MS2 predicts that a magnesium atom occupying a lithium lattice site (MgLi) (site 2 of 2) in CuAgLi2H4O4 in P2 (site fraction 1/4) (remark: doubtful: it includes the strain energy of another functional's geometry) has a ΔE_sub of -0.16 eV.